First-principles data

Crystal & Case & Theory & Remark & Infrared intensity (per cell, field normal to the surface) [km/mol] \\
\hline
Si(100)-(2×1):H with one H bonded to each Si of every dimer & band of the rock of CH3 bonded to C (mixed with the C-C stretch of CH3 bonded to C; rock of CH3 bonded to N; the 2nd highest in wavenumber of 4 such; 4 modes per cell) at the reacting site after the step Si-H* + Hf(NEtMe)4 → Si-Hf(NEtMe)3* + HNEtMe, 1.2 nm² cell & DFT (PBEsol) & not checked against measurements; the product may have lower forms & 1.8 \\
Q³ α-cristobalite SiO2(101) surface (4.9 SiOH nm⁻²) & band of the Si-O stretch of OH bonded to Si (mixed with the motion of the slab's own bonds; the 3rd highest in wavenumber of 3 such; one mode per cell) at the reacting site after the step O-H* + Si(nPr)(OMe)3 → O-Si(nPr)(OMe)2* + MeOH, 1.6 nm² cell & DFT (PBEsol) & not checked against measurements; the product may have lower forms & 19 \\